crystal, symmetry, system, functional, remark, me* [m₀]
HfZrS4, C2/m, "sheet, 1 layer", r2SCAN+D3(BJ), doubtful, 0.52
GaAlS₃, R3c, -, PBE, -, 0.15
PtS2, P-3m1, "sheet, 3 layers", PBEsol, -, 0.38
Bi2Te3, R-3m, "sheet, 3 layers", LDA, -, 0.08